Simulation summary

We ran PBEsol ΔSCF on HSE06 geometries on an O atom (bonded to 2 Si at 1.63 to 1.64 Å with an angle of 132°; 2.5 Å from the defect's centre; 2.8 Å into the amorphous SiO2 from the interface) at an O vacancy (charge 0; 2.7 Å into the amorphous SiO2 from the interface) in a stack of (001)Si/SiO2 structure (model no. 3) (remark: atoms' shifts narrowly missed their lab check; one small model of the interface) and found that its O 1s core-level shift (CLS) referenced to the same atom in the defect-free cell is -0.31 eV, its O 1s ΔBE, initial-state part (with defect minus without, same atom) is -0.06 eV and its final-state term of ΔEB(O 1s) relative to the same atom in the defect-free model is -0.25 eV. We ran B3LYP-D4/C-PCM with no outer waters on [Ca(C2O4)(H2O)6]⁰(aq) (dodecahedral, singlet, ligand bound by 2 carboxyl O; ligand, in any protonation state: oxalate) and found that its shortest Ca–O(carboxyl) bond length is 2.374 Å, its length of the longest calcium–carboxyl oxygen bond is 2.410 Å, its length of the shortest Ca–OH₂ bond is 2.453 Å and its max. calcium–water bond length r(Ca–Ow) is 2.541 Å. We ran HSE06 on r2SCAN geometries on an O atom (bonded to 3 In and 1 Ga at 1.87 to 2.29 Å) in In-Ga-Zn oxide (amorphous, 3:2:1 metal atomic ratio) (melt-quench model no. 2, without defects) (remark: such values missed their lab check; a learned potential made the glass) and found that its ¹⁷O quadrupole coupling constant (C_Q) is 2.38 MHz. When the ligand transfer F* + SiHCl(CH3)2 → Cl* + SiHF(CH3)2, which hands Cl to a top La atom (originally bonded to 9 F) on LaF3(0001) surface (surface area of 1.33 nm² per cell) is calculated with ωB97M-V//r2SCAN+rVV10 (remark: r2SCAN+rVV10 missed its lab check on barriers; includes a rearrangement after desorption), the overall barrier including desorption (largest rise from any state to a later one) is 0.57 eV. We ran ωB97M-V/SMD//B3LYP-D4 on the aqueous cleavage of the B-O bond of [BF3-OH]⁻ by HF with H3O⁺ (3 further explicit waters, etchant at 1 mol/L, its parts already together, direct path with no adduct) (remark: this method missed its lab check) and found that its gas-phase electronic term ΔE‡_gas of the Gibbs energy of activation at 25 °C is -433.6 kJ/mol, its continuum solvation component of the Gibbs free energy barrier at 25 °C is 467.0 kJ/mol, its zero-point energy contribution to the Gibbs free energy of activation at 25 °C is 1.6 kJ/mol, its thermal contribution to the activation enthalpy (excluding zero-point energy) at 25 °C is 9.5 kJ/mol and its entropic component of the activation free energy (−TΔS, 25 °C) is 30.7 kJ/mol. When the reaction Mo(Cp)* → Mo(cyclo[CCHCHCHCH])* + H* on Si-terminated tetragonal MoSi2(112) is calculated with rev-vdW-DF2, the C–H distance in the transition state, breaking bond is 1.75 Å, the transition-state imaginary-mode wavenumber with immobile slab atoms, sign dropped is 1021 cm^-1, the net charge on the adsorbate at the saddle point (Bader partitioning) is -0.47 e and the ZPE difference between transition state and initial state is -0.18 eV. We ran ωB97M-V without VV10//ωB97X-D3(BJ) on gaseous Ti(OiPr)2 (name: diisopropoxotitanium) (remark: not checked against measurements) and found that its average static electronic dipole polarizability is 20.4 Å3. When the intermediate in the aqueous cleavage of the Ga-N bond of GaCl2(H2O)-NH2 (a cluster model of GaN) by HCl (3 further explicit waters, etchant at 1 mol/L, its parts already together, a path on which the metal first binds the new group; at this point: with the bond whole and a new group other than water on the metal) is calculated with ωB97M-V/SMD//B3LYP-D4, the WBI(Ga–N_leaving) is 0.51, the q_IAO(central Ga) is 0.91 e and the IAO-derived partial atomic charge on the N being displaced is -0.79 e. When the reaction SiI4* → SiI3* + I* on Si-terminated CoSi2(111) is calculated with RPBE//rev-vdW-DF2 (remark: not checked against measurements), the reaction energy E_rxn, non-interacting separate adsorbates is -1.09 eV. When a Ga atom (with a share of the trapped electrons; neighbours O at 1.86, 1.88 and 1.94 Å; nearest metal In at 2.66 Å; 1.47 Å from the defect) at an O vacancy (charge 0; the missing O was bonded to 3 In and 1 Ga; nearest metals Ga at 1.5 Å, In at 1.8 Å, In at 2.4 Å, In at 3.3 Å and Ga at 3.3 Å) in indium gallium oxide (amorphous, 3 In per 1 Ga) is calculated with HSE06 ΔSCF on r2SCAN geometries (remark: not checked against measurements; a learned potential made the glass), the ΔEB(Ga 2p) with respect to the pristine-film Ga average is -0.40 eV. We ran r2SCAN on Pca2_1 HfO2:Mo with 12.5% Mo and 6.25% charge-compensating vacancies, both on the cation sublattice (zero pressure, one Hf26Mo4O64 SQS) (remark: not checked against measurements) and found that its unit-cell parameter a is 5.300 Å, its b-axis length is 5.008 Å and its unit-cell edge c is 5.071 Å. We ran PBEsol ΔSCF on r2SCAN+rVV10 geometries on an N atom (in C9H24HfN3; bonded to 2 C and Hf; one of 3 alike) of the adsorbed product of the step Si-H* + Hf(NEtMe)4 → Si-Hf(NEtMe)3* + HNEtMe on fully H-covered Si(111) (one terminal H per top Si) (adsorbed at an areal density of 0.87/nm²) (remark: not checked against measurements; the product may have lower forms) and found that its XPS chemical shift of N 1s referenced to N bonded to 2 C and one Hf in TEMAHf vapor is 0.19 eV. We ran r2SCAN+rVV10 on (Be, Sn)-codoped w-AlN with Be on 12.5% and Sn on 12.5% of cation sites (zero pressure, one Al36Be6Sn6N48 SQS) (remark: not checked against measurements) and found that its unit-cell parameter a is 3.125 Å and its unit-cell edge c is 5.004 Å. We ran rev-vdW-DF2 on the reaction Cu(acac)* + H* → Cu* + Hacac* on Al-terminated θ-CuAl2(001) (Hacac: acetylacetone (enol), acac: acetylacetonate) (remark: this method puts whole depositions too far uphill; the surface itself rearranges) and found that its reaction energy E_rxn, non-interacting separate adsorbates is 0.58 eV. When polar orthorhombic (Pca21) ZrO2 with Ge on 6.25% of the cation sites ((111) film at -1% biaxial strain, one quasi-random Zr30Ge2O64 cell, uniform polarization reversal with the polar and spacer layers swapping roles) is calculated with r2SCAN (remark: the same calculation in r2SCAN+rVV10 missed its lab check; real films switch at far lower fields), the intrinsic coercive field for forward switching, from the steepest slope of the energy path is 5.1 MV/cm and the intrinsic coercive field for backward switching, from the steepest slope of the energy path is 5.1 MV/cm. We ran rev-vdW-DF2//r2SCAN+rVV10 on the reaction CoH* + Cl* → Co vacancy + CoHCl(g) at a top Co atom (originally bonded to 5 Cl) on CoCl2(10-14) surface (surface area of 1.49 nm² per cell) (remark: not checked against measurements; a structure isn't fully relaxed; another spin state is close in energy; its electronic state is in doubt) and found that its desorption energy (E_des) of the etch product is 2.21 eV.